Computed values

According to r2SCAN, an extra Sr atom in amorphous SiBCN with 8% H (charge 0, mean over cells) (remark: the glass is a bond-switching model) has a Bader charge of Sr (at the transition state of migration) of 1.61 e, a net spin moment (at the transition state of migration) of 0.0 μB, a distance from Sr to its nearest atom (at the transition state of migration) of 2.49 Å and a strain energy of the glass (at the transition state of migration) of 3.61 eV.